DFT results

ordered Ge0.5Si0.5CrTe3 (R3) / LDA / formation enthalpy -0.04 eV/atom
ordered Mg0.2Zn0.8O (R3m) / HSE06@PBE / calculated largest eigenvalue gap in the neighborhood of the Fermi level 2.657 eV / calculated energy of the lowest unoccupied state relative to the highest occupied state 2.657 eV; vs experimental value: Mg0.2Zn0.8O (alloy, wurtzite, P63mc): optical gap = 3.75 eV (film, 300 K, nominal composition, Mg fraction 0.1725 by EDX, Tauc plot of absorption)
Mo2Cr intermetallic (I4/mmm), (110) surface, 10.9 Å slab / PBE (remark: doubtful) / mean distance to the closest neighbouring atom 2.547 Å / film thickness t from the outermost nuclear positions 8.583 Å / shortest interatomic distance 2.464 Å
platinum tin sulfide PtSnS (P2_13), (001) surface, 6.1 Å slab / PBEsol / E_vac − E_CBM 4.63 eV